Simulation summary

Calculations on SbI2Cl (Immm) (gap: HSE06, wavelength: 589, thickness: 500) with r²SCAN yield a computed Kane energy of the transition across the least direct gap of 2.11 eV.

With r²SCAN, we obtain for B2 LiMg a volume of 20 Å³/atom.

With r²SCAN+rVV10, we obtain for GaAsBr (P-3m1) a mean electron mass within the layers of 0.11 mₑ.

Calculations on Sc2MgOs (P4/mmm) with r²SCAN yield a net moment of 0.0 μB/atom.

Calculations on LiRu2Rh2 (R-3m) with r²SCAN yield a volume of 14 Å³/atom.

Calculations on Pb2SnBr6 (C2/m) with r²SCAN+rVV10 yield a computed band gap of 2.1 eV.

Calculations on InSeBr (Pmmn) with HSE06+D3 yield a computed least direct gap of 1.85 eV and a density of 5.67 g/cm³. In the lab, InSeBr (CdCl2 type, R-3m) shows a density of 5.11 g/cm³ (experimental density, not X-ray).

With r²SCANh, we obtain for Cs2K2Nb4S11 (C2) a net moment of 0.0 μB/atom.

With r²SCAN, we obtain for TlAlMo2O8 (P-3) a density of 4.68 g/cm³ and a cohesive energy of 5.56 eV/atom.

With r²SCAN, we obtain for Mg3Rh4As (P4/mmm) a computed band gap of 0.0 eV.

Calculations on Li2HCl3 (R-3m) with vdW-DF-cx yield an energy of formation of -1.5 eV/atom.

Calculations on Sn(NH3)F2 (Cm) with the Bethe-Salpeter equation (on r²SCAN's bands) yield a binding energy of the lowest singlet exciton by the Bethe-Salpeter equation of 1.178 eV, a height of the first bright exciton above the lowest singlet of 0.000 meV, a total oscillator strength of the first bright exciton of 3.33 per nm³, a best-polarised oscillator strength of the first bright exciton of 10.0 per nm³ and a height of the lowest singlet exciton above the lowest triplet of 1462.0 meV.